formula & system & method & remark & result \\
\hline
TiN(111), with a full layer of O in the places of the next N, and H on one O in three, carrying the product of O-H* + MoO2Cl2 → O-MoO2Cl* + HCl & reaction MoO2Cl* + H2 → MoHO2* + HCl, lateral cell area 0.93 nm², under 10 Pa of gas & transition-state theory on r2SCAN+rVV10 & not checked against measurements; a structure isn't fully relaxed; with estimated vibrations & log10 of the reverse rate constant in s⁻¹ (250 °C) 9.6; log10 of the reaction probability per collision (250 °C) -18.2 \\
monoclinic ZrO2(-111), hydroxylated (4.5 bridging OH per nm²) & reaction O-H* + MoO2Cl2 → O-MoO2Cl* + HCl, lateral cell area 1.33 nm², under 10 Pa of gas & transition-state theory on r2SCAN+rVV10 & this method missed its lab check on sticking probabilities; a higher saddle may lie on the way; the saddle covers only part of the step & log10 of the reverse rate constant in s⁻¹ (250 °C) 6.7; log10 of the reaction probability per collision (250 °C) 0.0 \\
clean W(110) surface & reaction Hf(MeCp)2Me(OMe) → C14H19HfO* + H* (by C-H scission; Hf(MeCp)2Me(OMe) = methoxo(methyl)bis(methylcyclopentadienyl)hafnium) at a full inhibitor layer of pyridine (bound by pyridine → C5H4N* + ½ H2; 4.7 per nm²), lateral cell area 1.48 nm², under 10 Pa of gas & transition-state theory on optB88-vdW//r2SCAN+rVV10 & not checked against measurements; a product has no bond to the surface, and might desorb; the inhibitors move aside, over an unknown barrier; with estimated vibrations & log10 of the reverse rate constant in s⁻¹ (250 °C) -1.9 \\
amorphous Si3N4 with 4.3 NH2 and 4.3 NH per 100 Å² of surface & reaction N-H* + Hf(OtBu)4 → N-Hf(OtBu)3* + tBuOH (Hf(OtBu)4 = tetrakis(tert-butoxo)hafnium) at a full inhibitor layer of acetylacetone (enol) (bound by Hacac + NH2* → C5H7O2* + NH3; 3.4 per nm²), less one molecule per cell,, lateral cell area 1.16 nm², under 10 Pa of gas & transition-state theory on HSE06-D3(BJ)//r2SCAN+rVV10 & not checked against measurements; a higher saddle may lie on the way; its edge-sharing tetrahedra may be unusually reactive; one patch of a glass that a learned potential made; the slab has a lower form; with estimated vibrations & log10 of the reverse rate constant in s⁻¹ (250 °C) 12.4; log10 of the reaction probability per collision (250 °C) -38.9 \\
Cu2O(100) with 5.6 bridging OH per nm² (a model of copper's native oxide) & reaction [C2H5O]* + Hf(NMe2)4 → NMe2* + [C2H5O]Hf(NMe2)3 (Hf(NMe2)4 = tetrakis(dimethylamido)hafnium) at a full inhibitor layer of ethanol (bound by EtOH + OH* → C2H5O* + H2O; 5.6 per nm²), 1.43 nm² cell, gas at 10 Pa & transition-state theory on r2SCAN+rVV10 & not checked against measurements; a higher saddle may lie on the way; from a constrained structure, not a true saddle; in the adsorbed product the ligand only bridges to the surface; with estimated vibrations & log10 of the reverse rate constant in s⁻¹ (250 °C) 8.9 \\
a-Al2O3 slab with 7.2 surface OH per nm² & reaction [C5H7O2]* + HfCl4 → Cl* + [C5H7O2]HfCl3* at a full inhibitor layer of acetylacetone (enol) (bound by Hacac + OH* → C5H7O2* + H2O; 3.6 per nm²), lateral cell area 1.11 nm², under 10 Pa of gas & transition-state theory on ωB97M-V//r2SCAN+rVV10 & not checked against measurements; a product has no bond to the surface, and might desorb; an unconfirmed saddle; one patch of a glass that a learned potential made; the slab has a lower form; with estimated vibrations & log10 of the reverse rate constant in s⁻¹ (250 °C) -1.8 \\
bare Cu(111) & reaction Ta(NMe2)5 → C10H29N5Ta* + H* (by C-H scission; Ta(NMe2)5 = pentakis(dimethylamido)tantalum) at a full inhibitor layer of acetylacetone (enol) (bound by Hacac → C5H7O2* + ½ H2; 2.7 per nm²), 1.48 nm² cell, gas at 10 Pa & transition-state theory on r2SCAN+rVV10 & not checked against measurements; a product has no bond to the surface, and might desorb; an unconfirmed saddle; the inhibitors move aside, over an unknown barrier; with estimated vibrations & log10 of the reverse rate constant in s⁻¹ (250 °C) 6.4 \\
clean Co(0001) surface & reaction MoCl5 → MoCl4* + Cl* at a full inhibitor layer of acetic acid (bound by AcOH → C2H3O2* + ½ H2; 6.8 per nm²), lateral cell area 1.47 nm², under 10 Pa of gas & transition-state theory on optB88-vdW//r2SCAN+rVV10 & not checked against measurements; a product has no bond to the surface, and might desorb; each molecule is taken to wait as the bound ion; from a constrained structure, not a true saddle; the inhibitors move aside, over an unknown barrier; with estimated vibrations & log10 of the reverse rate constant in s⁻¹ (400 °C) 5.6 \\
clean Ru(0001) surface & reaction MoCl5 → MoCl4* + Cl* at a full inhibitor layer of pyridine (bound by pyridine → pyridine*; 2.5 per nm²), lateral cell area 1.57 nm², under 10 Pa of gas & transition-state theory on r2SCAN+rVV10 & not checked against measurements; includes a rearrangement of the surface; the inhibitors move aside, over an unknown barrier; with estimated vibrations & log10 of the reverse rate constant in s⁻¹ (400 °C) 10.3; log10 of the reaction probability per collision (400 °C) 0.0 \\
clean Mo(110) surface & reaction MoO2Cl2 → MoOCl2* + O* at a full inhibitor layer of aniline (bound by aniline → C6H6N* + ½ H2; 2.6 per nm²), lateral cell area 1.54 nm², under 10 Pa of gas & transition-state theory on r2SCAN+rVV10 & not checked against measurements; the inhibitors move aside, over an unknown barrier; with estimated vibrations & log10 of the reverse rate constant in s⁻¹ (400 °C) 11.3 \\
a-HfO2 slab with 6.7 surface OH per nm² & reaction O-H* + BuCHCH2 → O-(BuCHCH2·H)* (BuCHCH2 = 1-hexene), lateral cell area 1.19 nm², under 10 Pa of gas & transition-state theory on r2SCAN+rVV10 & this method missed its lab check on sticking probabilities; includes a surface proton's move; one patch of a glass that a learned potential made & log10 of the reverse rate constant in s⁻¹ (250 °C) -0.7 \\
a-TiO2 slab with 4.1 surface OH per nm² & reaction O-H* + Ti(NMe2)4 → O-Ti(NMe2)3* + HNMe2 (Ti(NMe2)4 = tetrakis(dimethylamido)titanium) at a full inhibitor layer of aniline (bound by aniline + OH* → C6H6N* + H2O; 2.7 per nm²), lateral cell area 1.46 nm², under 10 Pa of gas & transition-state theory on rev-vdW-DF2//r2SCAN+rVV10 & not checked against measurements; a surface atom is drawn up, over an unknown barrier; one patch of a glass that a learned potential made; the top may be a constrained point on the way into the layer; with estimated vibrations & log10 of the reverse rate constant in s⁻¹ (250 °C) 4.7 \\
a-Ta2O5 slab with 4.7 surface OH per nm² & reaction O-H* + HfCl4 → O-HfCl3* + HCl at a full inhibitor layer of acetic acid (bound by AcOH + OH* → C2H3O2* + H2O; 3.9 per nm²), less one molecule per cell,, lateral cell area 1.27 nm², under 10 Pa of gas & transition-state theory on ωB97M-V//r2SCAN+rVV10 & not checked against measurements; one patch of a glass that a learned potential made; other bonds change too; the slab has a lower form; with estimated vibrations & log10 of the reverse rate constant in s⁻¹ (250 °C) 9.2; Arrhenius activation energy of desorption of the gaseous product (250 °C) 0.41 eV; log10 of the rate constant of desorption of the gaseous product in s⁻¹ (250 °C) 11.5 \\
amorphous SiO2 with 4.1 OH per nm² & reaction O-H* + Ru(PhEt)(Et-chd) → O-Ru(PhEt)(Et-chd·H)* (Ru(PhEt)(Et-chd) = (1-ethyl-1,4-cyclohexadiene)(ethylbenzene)ruthenium) at a full inhibitor layer of acetic acid (bound by AcOH + OH* → C2H3O2* + H2O; 3.4 per nm²), less one molecule per cell,, 1.45 nm² cell, gas at 10 Pa & transition-state theory on rev-vdW-DF2//r2SCAN+rVV10 & not checked against measurements; a spectator ligand has slipped on or left its metal; an unconfirmed saddle; one patch of a glass that a learned potential made; the slab has a lower form; with estimated vibrations & log10 of the reverse rate constant in s⁻¹ (250 °C) 7.8 \\
clean Pt(111) surface & reaction MoO2Cl2 → MoO2Cl* + Cl*, lateral cell area 1.07 nm², under 10 Pa of gas & transition-state theory on r2SCAN+rVV10 & this method missed its lab check on sticking probabilities; a higher saddle may lie on the way; a lower path may exist; its electronic state is in doubt & log10 of the reverse rate constant in s⁻¹ (250 °C) 9.7 \\
AlN(0001), with NH2 on three in four of the top Al atoms and NH3 on the rest & reaction N-H* + MoCp2H2 → N-MoH2(C5H5)* + CpH (MoCp2H2 = bis(cyclopentadienyl)dihydridomolybdenum), 1.00 nm² cell, gas at 10 Pa & transition-state theory on HSE06-D3(BJ)//r2SCAN+rVV10 & r2SCAN+rVV10 missed its lab check on sticking probabilities; other bonds change too; the polar slab has an unscreened field & log10 of the reverse rate constant in s⁻¹ (250 °C) 5.1 \\
bare TiC(100) & reaction MoF6 → MoF4* + F* + F* (in which further bonds part too), 1.21 nm² cell, gas at 10 Pa & transition-state theory on rev-vdW-DF2//r2SCAN+rVV10 & this method missed its lab check on sticking probabilities; a lower path may exist; other bonds change too; the saddle covers only part of the step; the saddle may be that of another motion & log10 of the reverse rate constant in s⁻¹ (250 °C) 6.8; log10 of the reaction probability per collision (250 °C) 0.0 \\
wurtzite CoO(0001) with 5.7 bridging OH per nm² (a model of cobalt's native oxide) & reaction O-H* + Mo(NMe2)4 → O-Mo(NMe2)3* + HNMe2 (Mo(NMe2)4 = tetrakis(dimethylamido)molybdenum), 1.40 nm² cell, gas at 10 Pa & transition-state theory on HSE06-D3(BJ)//r2SCAN+rVV10 & r2SCAN+rVV10 missed its lab check on sticking probabilities; a spin crossing wasn't calculated & log10 of the reverse rate constant in s⁻¹ (250 °C) 7.0; log10 of the reaction probability per collision (250 °C) 0.0 \\